Simulation summary

1. rutile TiO2 with 2 Al for Ti and 1 O vacancy in 16 formula units, lowest arrangement found, (110) film strained 50% of the way to the lattice of MoO2, space group Cm, the ideal rutile cell's axes a ≤ b: LDA (remark: not checked against measurements; the rutile cell can't hold a distortion that may lower it; for one orientation of the dopants; undoped rutile TiO2 comes out much too soft; includes local shifts around the defects) polar displacement parallel to a averaged over titanium sites 0.034 Å, average polar shift of Ti in the b direction 0.034 Å, c component of the average Ti polar displacement 0.017 Å
2. Ruddlesden-Popper Sr4Ti3O10, (001) film at +3% biaxial strain, space group Aea2, the ideal Ruddlesden-Popper cell's axes a ≤ b: LDA (remark: not checked against measurements; the Ruddlesden-Popper cell can't hold tilts that may lower it) polar displacement parallel to a averaged over titanium sites 0.111 Å, average polar shift of Ti in the b direction 0.111 Å, c component of the average Ti polar displacement 0.000 Å